Computed values

An aluminum antisite on the phosphorus site in Sr$_3$AlP$_3$ [Cmce, No. 64] (8f site at (0, 0.21, 0.4)) was studied in HSE06, where its transition level ε(4+/3+) measured from the VBM equals 0.12 eV, its transition level ε(4+/3+) measured down from the CBM equals 1.67 eV, its transition level ε(+/0) measured from the VBM equals 0.79 eV, its transition level ε(+/0) measured down from the CBM equals 1.01 eV, its transition level ε(0/−) measured from the VBM equals 1.22 eV and its transition level ε(0/−) measured down from the CBM equals 0.58 eV.
As on C's site next to Be on C's site in C [Fd-3m] was studied in r²SCAN, where its transition level ε(+/0) measured from the VBM equals 1.10 eV and its transition level ε(0/−) measured from the VBM equals 1.67 eV.
Diffusion of titanium-site silicon via titanium vacancies in TiO$_2$ (titanium(IV) oxide) (anatase, q = -4) was studied in r²SCAN (remark: this method missed its lab check), where its migration energy along the [1 0 0] direction equals 2.23 eV.
A random alloy of V0.5Ti0.5O2 [Pnma] was studied in r2SCAN+U, where its enthalpy of formation equals -2.81 eV/atom.
The (01$\bar{1}$) facet of In$_2$SiS$_3$ [P$\bar{1}$, No. 2] (In termination above InS) was studied in r2SCAN+rVV10, where its perpendicular relaxation of the outermost indium atoms away from the slab's central plane equals -0.29 Å.
Within HSE06, Al on Zr's site in SrZrO3 [Pnma] is found to have a transition level ε(+/−) measured from the VBM of 1.10 eV and a transition level ε(+/−) measured down from the CBM of 4.21 eV.
Within r²SCAN, Cl on Te's site next to Ga on Cd's site in zinc-blende CdTe [F-43m] is found to have a transition level ε(2+/0) measured from the VBM of 0.68 eV.
The (010) facet of Ba$_2$SiP$_2$ [P2$_1$/c, No. 14] (Ba termination above Ba and 2 P) was studied in r2SCAN+rVV10, where its specific surface energy equals 0.81 J m-2.
Within r2SCAN with HSE06 band edges, Co on Sn's site in SrSnO3 [Imma] (in the growth that favours it most) (remark: further charges may be stable; The perfect crystal gains by a distortion that a defect or a carrier set off in another calculation, so it is probably unstable at 0 K, and these numbers are for the undistorted form) is found to have a defect formation energy with E$_F$ halfway between the VBM and CBM of 1.49 eV.
Within r²SCAN, the (0001) surface of La6IrO12 [R-3] (ending in 3 O over 3 O and 3 La) is found to have an Ir magnetic moment (topmost sites, within atomic spheres) of 1.13 μB.
The (11$\bar{2}$0) facet of Hf$_2$Co$_{12}$P$_7$ [P$\bar{6}$, No. 174] (CoP termination above P) was studied in r²SCAN, where its work function equals 4.59 eV.
Within r²SCAN, the (021) facet of Ba$_3$Ag [Cmcm, No. 63] (Ba termination above Ag) is found to have a mean of the two principal surface stresses (tension positive) of 0.2 N/m.
An interstitial titanium atom in Si$_2$ON$_2$ (disilicon dinitride oxide) [Cmc2$_1$, No. 36] was studied in r2SCAN with HSE06 band edges, where its number of unpaired electrons (q = +3) equals 1, its number of unpaired electrons (q = +2) equals 2, its number of unpaired electrons (q = +1) equals 3, its number of unpaired electrons (q = 0) equals 2, its number of unpaired electrons (q = -1) equals 3 and its number of unpaired electrons (q = -2) equals 0.00.
Within HSE06, diffusion of interstitial platinum in Ga$_2$O$_3$ (gallia) (β-phase, q = 0) (remark: this method missed its lab check) is found to have a migration energy along the [0 1 0] direction of 0.92 eV.
The (021) surface of Sr3Bi2O [Cmcm] (ending in O over Sr) was studied in r2SCAN+rVV10, where its specific surface energy equals 0.73 J m-2.
The (001) facet of La$_5$Si$_3$N$_9$ [Cmce, No. 64] (a half layer of La$_2$N$_4$ termination above Si, from the bulk band edges) was studied in r²SCAN, where its CBM depth below vacuum equals 1.82 eV.
Within r2SCAN+U, the (01$\bar{1}$2) facet of Cr$_2$O$_3$ (chromic oxide) [R$\bar{3}$c, No. 167] (O termination above Cr, from the bulk band edges) is found to have a CBM depth below vacuum of 2.79 eV. Experiment gives Cr2O3 (R-3c) an electron affinity of 3.93 eV.
A tin-for-indium substitution in luzonite-type InGa$_3$N$_4$ was studied in r2SCAN with HSE06 band edges (remark: further charges may be stable), where its transition level ε(+/0) measured from the VBM equals 2.13 eV and its transition level ε(+/0) measured down from the CBM equals 0.02 eV.
Within r²SCAN, the (111) surface of Cs3U2O6(PO4) [C2/c] (ending in Cs0.5O (out of CsO) over Cs and, on the other side, ending in O over 0.5 Cs (out of CsO) and O) is found to have a mean specific surface energy of 0.55 J m-2, an energy of filled surface states above the top of the valence band of 0.88 eV, an offset of the empty surface band minimum below the bulk CBM of 0.54 eV and an isotropic part of the mean tensile surface stress of 0.4 N/m.
The (001) facet of MnFe$_3$O$_5$ [Cmcm, No. 63] (O termination above Fe, from the bulk band edges) was studied in HSE06, where its VBM depth below vacuum equals 5.49 eV.
The (01$\bar{1}$2) facet of Ba$_3$Sc$_4$O$_9$ [R$\bar{3}$, No. 148] (O termination above Ba, from the bulk band edges) was studied in r²SCAN, where its VBM depth below vacuum equals 4.48 eV.
Within r²SCAN, bismuth dissolved at low concentration in α-IrSn$_4$ (remark: it replaces Sn; with a chemical potential of 0.0 eV for the replaced atom) is found to have an enthalpy of solution from the pure element of 0.37 eV.
Within r²SCAN, the (100) surface of IrO2 [P42/mnm] (ending in O over Ir) is found to have a mean of the two principal surface stresses (tension positive) of 2.4 N/m.
The (11$\bar{2}$0) facet of wurtzite aluminum monophosphide (AlP termination above AlP) was studied in r²SCAN, where its offset of the empty surface band minimum below the bulk CBM equals 0.14 eV and its mean of the two principal surface stresses (tension positive) equals 0.5 N/m.